Calculated properties

- Pd$_{5}$PbGe (P4/mmm, tetragonal): r²SCAN elastic constant C33 213.7 GPa, elastic constant C44 59.07 GPa, Poisson's ratio (Hill average) 0.341, longitudinal speed of sound in a polycrystal 4.368 km/s, transverse speed of sound in a polycrystal 2.143 km/s, elastic Debye temperature 281.0 K
- Na₂AgCuTe₂ (P6̄m2): PBEsol elastic constant C33 23.99 GPa, elastic constant C44 9.72 GPa, Poisson's ratio (Hill average) 0.294, longitudinal speed of sound in a polycrystal 3.193 km/s, transverse speed of sound in a polycrystal 1.726 km/s, elastic Debye temperature 196.9 K